formula & space group & case & method & remark & result \\
\hline
Ni (nickel) & Fm-3m & freestanding 3-nm-thick (111)-oriented thin film, 15-atomic-layer film with current flowing along [1-21] at 300 K & RPBE on rescaled PBEsol geometries & not checked against measurements & ballistic Landauer conductance per unit width at μ − EF = -0.2 eV 56.4 G₀/nm; ballistic Landauer conductance per unit width at μ − EF = -0.1 eV 57.2 G₀/nm; ballistic Landauer conductance per unit width at μ − EF = +0.1 eV 59.6 G₀/nm; ballistic Landauer conductance per unit width at μ − EF = +0.2 eV 52.8 G₀/nm \\
added hydrogen atom in amorphous W4N & - & single cell, lowest-energy site, W neighbors at 1.88, 1.94 and 1.96 Å, no ZPE & DFT-r2SCAN & not checked against measurements; a learned potential made the glass & solution energy E_sol at the lowest-energy site (per atom, referenced to H2 gas) -0.27 eV \\
the reaction CH3OH* + F* → CH3O* + HF* on Pt(111) & - & - & rev-vdW-DF2 & - & TS O···H distance (bond cleavage) 2.36 Å; forming H-F bond distance at the TS 0.94 Å; ν_imag of the transition state (magnitude, slab frozen) 242 1/cm; net adsorbate charge at the transition state from Bader analysis -0.36 e \\
O-covered Ir(111) (0.25 ML, fcc sites, 2×2) & - & O atom (bonded to C, and to 2 Ir of the surface) of intact adsorbed HCHO, 0.98 nm⁻² coverage & r2SCAN ΔSCF on r2SCAN+rVV10 geometries & at best metastable, as a reacted form is lower & O 1s binding energy (referenced to the Fermi level, calibrated to one measured line) 530.46 eV \\